formula	symmetry	functional	energy of mixing from MoNi3Al2 and MoCo3Al2 in the P4/mmm structure [meV/atom]	Poisson's ratio (Hill average)	longitudinal speed of sound in a polycrystal [km/s]	transverse speed of sound in a polycrystal [km/s]	elastic Debye temperature [K]
MoCo2NiAl2	I4mm	DFT-PBEsol	12.03	0.300	6.666	3.565	520.8